DFT results

1. GePTe₃ [No. 148], +3% (0001) biaxial strain: vdW-DF3-opt2 volume 29.5 Å^3/atom
2. LiNiP [P4/nmm], on the lattice of RhNiP: PBEsol+DMFT largest screened d-shell local moment in the paramagnetic phase 0.091 μB, largest instantaneous d-shell magnetic moment 1.009 μB, ratio of the quasiparticle effective mass to the band mass 1.217